DFT results

At the HISS level, the (001) surface of Hf3CoGe2 (Pnma) (15.4 Å film) shows a WF of 4.30 eV.

According to HSE06 hybrid DFT, Au substituting for Cd (site 1 of 2) in CdHg2Te3 (Pm) (1 in 4) has a calculated energy gap between occupied and unoccupied states of 0.000 eV.

According to LDA+U, the (100) surface of CuTa2O6 (P-1) (10.9 Å film) (remark: not the ground state) has a magnetic moment per atom of 0.11 μ_B/atom.

At the DFT-LDA level, IrRh5Pt2Al8 (Fmmm) (remark: doubtful: it includes the strain energy of another functional's geometry) shows an E_f of -1.05 eV atom⁻¹.

At the r2SCAN meta-GGA level, a Ba2As(100) slab (I4/mmm) (slab thickness = 4.9 Å) shows a WF of 2.23 eV.

According to r2SCAN+SOC, In3Sn (Pm-3m) has a cell volume per atom of 26.6 Å^3/atom.

According to GGA-PBEsol, a SrAgZn2In(010) slab (Imm2) (slab thickness = 8.7 Å) has a calculated energy gap of 0.00 eV.

At the GGA-PBEsol level, a Cr4Al(110) slab (I4/m) (slab thickness = 4.5 Å) (remark: doubtful) shows a magnetic moment per atom of 0.18 μ_B/atom.

At the r2SCAN+D3(BJ) level, V2CdBr6 (C2/m) (remark: not the ground state) shows a cell volume per atom of 26.8 Å^3/atom.

According to PET-MAD-S 1.6 (machine-learned potential), the neutral Sn vacancy in Mg2YSnN (P4/mmm) (30-atom supercell, referenced to the pure elements) has a formation enthalpy of 3.05 eV.

According to HISS, a NbCuTe2(001) slab (P2_1/m) (slab thickness = 20.6 Å) has a calculated energy gap of 0.00 eV.

At the HSE06 hybrid DFT level, HfMnIrRh (F-43m) shows a mean density of states in a window of roughly ±0.2 eV centred on EF of 0.194 states/eV per atom, a degree of spin polarisation around EF of 80.10 % and a largest local spin magnetic moment μ_spin of 4.314 μ_B.

At the MACE-MPA-0+D3(BJ) (machine-learned potential) level, Lu4Sc2IrO12 (P1) shows a G_VRH of 66.35 GPa, a Young's modulus (Voigt–Reuss–Hill average) of 174.8 GPa, a highest zone-center phonon frequency of the computed cell of 660.1 1/cm, a formation energy referenced to the R-3 phases of Sc6IrO12 and Lu6IrO12 of 5.260 meV per atom, a ν (Hill average) of 0.317 and an isotropic aggregate VP of 5.429 km s⁻¹.

At the r2SCAN meta-GGA level, Cu2HgSiS4 (Pmn21) shows a cell volume per atom of 19.2 Å^3/atom.

According to HISS, MgHg2STe2 (P1) has a cell volume per atom of 30.7 Å^3/atom.

According to TASK, Re substituting for Mn in ScHfMn4 (F-43m) (1 of 16 replaced) (remark: doubtful) has a mean density of states in a window of roughly ±0.4 eV centred on EF of 0.869 states/eV per atom, a degree of spin polarisation around EF of -41.03 %, a total spin magnetic moment of the cell of 33.48 μ_B and a largest local spin magnetic moment μ_spin of 3.042 μ_B.